Simulation summary

Compound & Space group & Case & Functional & Remark & Ionization potential (IP) [eV] \\
\hline
Cd$_{3}$Hg$_{2}$S$_{3}$Se$_{2}$ & C2, No. 5 & (100) face, slab thickness = 4.7 Å & LDA & - & 5.86 \\
ZrPt2Se5Te & Cm & sheet, 3 layers & rVV10 & doubtful & 5.06 \\
lizardite-1T (Mg$_{3}$H$_{4}$Si$_{2}$O$_{9}$) & - & atomically thin sheet, 2 ML & HSE12 & doubtful & 1.83 \\
Li$_{4}$CaSb$_{2}$ & R$\bar{3}$m, No. 166 & (10$\bar{1}$1) face, slab thickness = 7.9 Å & r2SCAN & - & 2.61 \\
BaZnP & - & slab model of the (010) surface, ~12 Å thick, indexed on the ordered crystal's axes & r2SCAN & - & 2.93 \\
BaCdAsF & P4/nmm, No. 129 & (100) face, slab thickness = 13.1 Å & LDA & - & 3.77 \\
Ag$_{2}$HgGeS$_{3}$Se & Cm, No. 8 & (010) face, slab thickness = 15.9 Å & r2SCAN & - & 6.24 \\
Hf2PtSe4Te2 & Cm & sheet, 1 layer & HISS & doubtful & 5.38 \\
Ba2SiO2S2 & P21/m & (010) surface, 6.1 Å film & PBEsol & - & 5.28 \\
In$_{4}$GaAs$_{2}$Sb$_{3}$ & I$\bar{4}$m2, No. 119 & (100) face, slab thickness = 4.4 Å & PBEsol & - & 4.67 \\
CuCdAlS3 & Cm & (010) surface, 7.6 Å film & HSE06 & - & 6.21 \\
RbPbTlBr$_{6}$ & P312, No. 149 & (11$\bar{2}$0) face, slab thickness = 7.5 Å & HSE06 & - & 7.39 \\
In$_{2}$GaP$_{2}$As & Cm, No. 8 & (010) face, slab thickness = 8.2 Å & SCAN+rVV10 & - & 5.34 \\
BaYb$_{2}$NiO$_{5}$ & Immm, No. 71 & (100) face, slab thickness = 5.5 Å & PBEsol & doubtful: the cells may be in different spin or electronic states, so their differences needn't come from the stated change; 4f levels left out & 3.21 \\
Mg2CdZn2Se5 & Imm2 & (100) surface, 8.2 Å film & HSE06 & - & 6.53 \\
VSe$_{2}$ & R3m, No. 160 & atomically thin sheet, 3 ML & r2SCAN+D3(BJ) & doubtful & 5.46 \\
CdGePAs & Cc, No. 9 & (010) face, slab thickness = 8.2 Å & HSE06 & - & 5.57 \\
GeC & P2/m, No. 10 & atomically thin sheet, 2 ML & HSE06+D3(BJ) & - & 4.72 \\
Sr$_{2}$MgS$_{3}$ & P$\bar{3}$m1, No. 164 & (10$\bar{1}$0) face, slab thickness = 3.5 Å & HSE06 & - & 4.15 \\
CsCdTlCl$_{6}$ & P312, No. 149 & (11$\bar{2}$0) face, slab thickness = 10.2 Å & r2SCAN & - & 7.52 \\
BaO & - & slab model of the (10$\bar{1}$0) surface, ~8 Å thick, outermost Ba replaced by Sr & rev-vdW-DF2 & - & 3.44 \\
GaAl$_{2}$PSb$_{2}$ & Cm, No. 8 & (010) face, slab thickness = 8.4 Å & LDA & - & 5.09 \\
AlPS4 & C2/m & sheet, 1 layer & r2SCAN+D3(BJ) & - & 6.50 \\
Mg$_{2}$ZnSSe$_{2}$ & Cmc2$_{1}$, No. 36 & (100) face, slab thickness = 6.2 Å & PBEsol & - & 5.84 \\
Ag$_{2}$GeSSe$_{2}$ & Cmc2$_{1}$, No. 36 & (010) face, slab thickness = 7.1 Å & PBEsol & - & 5.45 \\
ordered CuTe$_{0.5}$Se$_{1.5}$ & Cc, No. 9 & (010) face, slab thickness = 5.7 Å & PBEsol & - & 4.64 \\
ordered In$_{0.75}$Al$_{0.25}$P & R$\bar{3}$m, No. 166 & (11$\bar{2}$0) face, slab thickness = 3.8 Å & r2SCAN & - & 4.77 \\
InBiTe$_{2}$ & R3m, No. 160 & (11$\bar{2}$0) face, slab thickness = 6.6 Å & LDA & - & 4.65 \\
Ga4Se3S & Pmc21 & sheet, 1 layer & HISS+SOC & doubtful & 6.74 \\
In$_{2}$S$_{3}$ & R$\bar{3}$c, No. 167 & (10$\bar{1}$0) face, slab thickness = 7.6 Å & mTASK & - & 6.79 \\
ordered Ga$_{0.6}$Al$_{0.4}$As & I$\bar{4}$m2, No. 119 & (100) face, slab thickness = 8.0 Å & HSE03 & - & 5.45 \\
La$_{2}$OSe$_{2}$ & Cmc2$_{1}$, No. 36 & (110) face, slab thickness = 16.1 Å & optPBE-vdW & - & 5.11 \\